[DFT (PBEsol)] ZnSiO3 ilmenite: incompressibility = 206 GPa; vs experiment: bulk modulus = 216 GPa (ilmenite, static compression XRD)
[PET-OMAD-S (machine-learned potential)] RuAgCu2 (P3m1): incompressibility = 174 GPa
[DFT (PBEsol)] Mg3PbSe4 (Pm-3m): incompressibility = 60 GPa
[DFT (PBEsol)] half-Heusler MgAuSn (F-43m): incompressibility = 78 GPa
[DFT (PBE)] rock salt KF: incompressibility = 30 GPa; vs experiment: bulk modulus = 31.6 GPa (rock salt, 295 K, adiabatic, from single-crystal constants, ultrasonic pulse)
[GFN1-xTB (tight binding)] SnSi5 (I-4m2): incompressibility = 81 GPa
[DFT (PBEsol)] TiSiC2 (P3m1), +2.25% [11-20] uniaxial strain: incompressibility = 169 GPa
[DFT (PBEsol)] MgCaO2 (R-3m): incompressibility = 132 GPa